First-principles data

formula, space group, measured, method, remark, result
Ir7Co3, C2/m, -, r²SCAN, -, maximum atomic magnetic moment μ_max 1.97 Bohr magnetons; magnetization 0.00 T; absolute spin polarisation at the Fermi level 0.00 %; E(lowest non-FM order) − E(FM) -44 meV per magnetic atom
Ni9LuGd2, R3m, -, r²SCAN, -, maximum atomic magnetic moment μ_max 7.09 Bohr magnetons; magnetization 0.14 T; absolute spin polarisation at the Fermi level 42 %; E(lowest non-FM order) − E(FM) -16 meV per magnetic atom
TiCr2O5, Cmcm, -, HSE06, -, maximum atomic magnetic moment μ_max 2.41 Bohr magnetons; magnetization 0.00 T; E(lowest non-FM order) − E(FM) -1 meV per magnetic atom
V5TiC4, C2/m, -, r²SCAN, the magnetic order is undecided, maximum atomic magnetic moment μ_max 0.10 Bohr magnetons; magnetization 0.04 T; absolute spin polarisation at the Fermi level 8 %; E(lowest non-FM order) − E(FM) 1 meV per magnetic atom
V2Co21B6, Fm-3m, -, r²SCAN, -, maximum atomic magnetic moment μ_max 2.10 Bohr magnetons; magnetization 1.04 T; absolute spin polarisation at the Fermi level 33 %
V6RuGa, P4/mmm, -, r²SCAN, the magnetic order is undecided, maximum atomic magnetic moment μ_max 0.33 Bohr magnetons; magnetization 0.03 T; absolute spin polarisation at the Fermi level 33 %; E(lowest non-FM order) − E(FM) 3 meV per magnetic atom
GaMnCo2, P4/mmm, "GaMnCo2 (L21, Fm-3m): ordered moment = 3 μB (for Mn); GaMnCo2 (cubic Heusler, Fm-3m): saturation moment per atom = 1.01 μB", r²SCAN, -, maximum atomic magnetic moment μ_max 3.29 Bohr magnetons; magnetization 0.00 T; absolute spin polarisation at the Fermi level 0.00 %; E(lowest non-FM order) − E(FM) -32 meV per magnetic atom
LaNiB3O7, Cmme, -, r²SCANh, -, maximum atomic magnetic moment μ_max 1.68 Bohr magnetons; magnetization 0.00 T; E(lowest non-FM order) − E(FM) -5 meV per magnetic atom
La12Ag3MgGe4S28, P3, -, r²SCANh, the magnetic order is undecided, maximum atomic magnetic moment μ_max 0.16 Bohr magnetons; magnetization 0.01 T
K2Na2Gd4Nb2O13, C2/c, -, r²SCAN, the magnetic order is undecided, maximum atomic magnetic moment μ_max 6.87 Bohr magnetons; magnetization 0.00 T; E(lowest non-FM order) − E(FM) -2 meV per magnetic atom
Ni2MgF6, P-31m, -, r²SCAN, -, maximum atomic magnetic moment μ_max 1.72 Bohr magnetons; magnetization 0.48 T; E(lowest non-FM order) − E(FM) 5 meV per magnetic atom
Heusler AlMnRh2, -, -, r²SCAN, -, maximum atomic magnetic moment μ_max 3.88 Bohr magnetons; magnetization 0.00 T; absolute spin polarisation at the Fermi level 0.00 %; E(lowest non-FM order) − E(FM) -20 meV per magnetic atom